Simulation summary

Calculations on an In atom (bonded to 6 O; 2.46 Å from the defect) at an O vacancy holding two H (charge +2; as one H on metal and a hydroxyl; the missing O was bonded to 2 Ga; nearest metals Ga at 1.8 Å, Ga at 2.0 Å, Ga at 2.7 Å, In at 3.3 Å and In at 3.5 Å) in amorphous In-Ga-O with In:Ga = 1:2 with HSE06 on r²SCAN geometries (remark: such values missed their lab check, which had only other elements; a learned potential made the glass) yield a quadrupole coupling C_Q of ¹¹⁵In of 191 MHz.
Calculations on the aqueous oxidation of the Si-Si bond of SiH2F-SiH3 (a cluster model of silicon) by peracetic acid with HF (3 further explicit waters, etchant at 1 mol/L, its parts already together, multistep oxidation) with LC-ωPBE-D3(BJ)/SMD//B3LYP-D4 (remark: this method missed its lab check) yield a Gibbs energy barrier at 25 °C (largest rise from the reactants or any minimum reached first) of 93.1 kJ/mol and a log10 of the Eyring rate per bond in s⁻¹ (25 °C, 1 mol/L of preassociated etchant) of -3.5.
Calculations on an antiparallel bilayer of H-WTe2 on GaS with its upper layer shifted 7/12 of the cell's long diagonal from AbbA AcA stacking (sites lettered from the bottom, anions in capitals, strained to a common lattice, AbbA BaB is at 1/3) with r²SCAN+rVV10 (remark: not checked against measurements) yield an energy relative to AbbA BaB stacking of 20.07 meV per unit cell, an interlayer spacing between the facing atomic planes of 3.513 Å and an electrostatic potential step (vacuum above minus below) of -20.4 mV.
Calculations on the gas-phase ligand-exchange TS for TaH₂Br₃ + SiH₄ → TaH₃Br₂ + SiH₃Br (singlet path) with ωB97X-D3(BJ) yield a Si-Br distance (forming bond) of 2.44 Å and a Si-Br Mayer bond order (forming bond) of 0.69.
Calculations on interstitial oxygen near the Si₂N₂O/Si(001) heterointerface (4.4 Å into the amorphous Si2N2O from interface 1, bonded to 2 Si at charge 0, bonded to 3 Si at charge -2, Fermi level at the VBM of Si, against O2 molecules) with HSE (remark: one site in one model; not checked against measurements) yield a formation energy (charge -1) of 0.89 eV.
With r²SCAN on HSE06 geometries, we obtain for oxygen-site sulfur paired with zinc-site copper in zincite (zinc oxide) (charge +1, spin 1, about Cs symmetry, nucleus: S with 1 Cu at 2.24 Å and 3 Zn at 2.29 Å, part of the defect, 2.24 Å from the atom with the most spin) (remark: another electronic state than HSE06's; the isotropic part lacks core polarization) an isotropic ³³S hyperfine coupling a of 25.4 MHz and an axial ³³S hyperfine coupling b (A∥ = a + 2b) of 14.9 MHz.
Calculations on an O atom (bonded to 2 In and 2 Ga at 1.95 to 2.47 Å) in amorphous In-Ga-Zn oxide (In:Ga:Zn = 3:1:1) (defect-free, quenched sample 6) with HSE06 on r²SCAN geometries (remark: such values missed their lab check; a learned potential made the glass) yield a quadrupole coupling C_Q of ¹⁷O of 1.35 MHz.
With rev-vdW-DF2//r²SCAN+rVV10, we obtain for hexafluorobutadiene adsorbed on Si(100)-(2×1), with one F on each dimer atom (coverage 0.85 per nm², reacted: split into C4F5 (on Si) and F (on Si), 1 C-F bond opened) (remark: not checked against measurements; other products may be lower) a reactive adsorption energy from the gas (negative if exothermic) of -2.57 eV.
With r²SCAN+rVV10, we obtain for a shorted capacitor of polar (Pca21) Hf0.5Zr0.5O2 (001) between W(110) electrodes (8 cation planes thick, ordered alloy, bcc W strained to fit the film, abrupt single-domain model, polarization counted from cubic fluorite, with Mo in place of all the outermost cations and 1 O added for each outermost cation at its top interface, at the top electrode) (remark: this method missed its lab check; sensitive to spin; includes any change in the interface's bonding) a change in the electron barrier on polarization switching (pointing away from the electrode minus toward it) of -0.01 eV and an effective screening length of -0.001 Å.
Calculations on cubic indium arsenide (InAs) in F4̄3m, No. 216 (under a constant hydrostatic pressure of 8 GPa, in tension along [111], other stresses relaxed, stress and strain counted from the hydrostatic state) with r²SCAN yield a shortest In-As distance (among the unstrained crystal's neighbours, at the highest stress) of 2.61 Å and a longest In-As distance (among the unstrained crystal's neighbours, at the highest stress) of 2.94 Å.
With B3LYP-D4/C-PCM with no outer waters, we obtain for [Nb(C₆H₄O₂)(C₆H₅O₂)(OH)₂(H₂O)](aq) (distorted octahedral, singlet, ligand bound by 3 phenolic O, protonated at phenolic O; ligand, in any protonation state: catecholate) a shortest bond length from Nb to the ligand's phenolic O of 1.924 Å, a longest bond length from Nb to the ligand's phenolic O of 2.032 Å, a shortest bond length from Nb to hydroxide of 1.911 Å, a longest bond length from Nb to hydroxide of 1.924 Å and a bond length from Nb to water of 2.329 Å.
Calculations on O diffusion along the Σ3 (111)[1-10] symmetric tilt grain boundary in bcc Ta with GGA-PBEsol (remark: the same calculation in r2SCAN missed its lab check) yield a segregation energy from its most stable site in bulk Ta (negative if bound) of -0.62 eV.
With rev-vdW-DF2, we obtain for an ordered monolayer of the phosphonic acid C10H6F17O3P (R-PO(OH)2 → RPO3H* + H*, R = 1H,1H,2H,2H-perfluorodecyl, H* on a surface anion) on clean (001) surface of monoclinic ZrO₂ (2.48 molecules per nm², 2 per cell) (remark: this kind of calculation missed its lab check; protons moved, so the layer isn't quite the equation's product; includes a rearrangement of the surface) a monolayer thickness (from the uncoated surface's top atom to the molecules', not counting H) of 11.0 Å.
With optB88-vdW//rev-vdW-DF2, we obtain for the reaction AlH(acac)* → AlH* + acac* on Al/Cu-terminated η2-CuAl(001) (axes b < c < a) (acac: acetylacetonate) (remark: the same calculation in rev-vdW-DF2 missed its lab check; a much lower path may exist; DFT didn't follow the whole path) an activation barrier from the adsorbed reactant of 1.62 eV.
With PBEsol ΔSCF on r²SCAN+rVV10 geometries, we obtain for a surface O atom (bonded to 3 Hf, and to Si of the adsorbate; 1.4 Å below the adsorbate-free surface's top heavy atom) beside intact adsorbed SiH2(NMe2)2 on hydroxylated monoclinic HfO₂(1̄11) surface (2.3 terminal OH/nm², 2.3 bridging OH/nm²) (coverage 0.76 per nm²) (remark: its lab check passed, but had no case like this; a bond of the surface opens) a core-level O 1s binding energy (from the vacuum level of the adsorbate-free surface, calibrated to one measured line) of 536.09 eV and a core-level O 1s binding-energy shift (relative to the substrate's own line) of 0.74 eV.
Calculations on the reaction NH3(g) + C2H5* → NH2* + C2H6(g) (exchange with a surface group; the molecule's H atom bonds to the surface group's C atom, and the rest of the molecule stays on the surface) at a surface Al atom on otherwise uncovered AlN(101̄0) (a neighbouring N bears H, 1.23 nm² cell) with RPBE//r²SCAN+rVV10 (remark: not checked against measurements) yield an activation barrier (from the adsorbed state) of 1.50 eV, a transition-state energy (relative to the separated reactants) of 0.10 eV and a reverse barrier (from the adsorbed products) of 1.26 eV.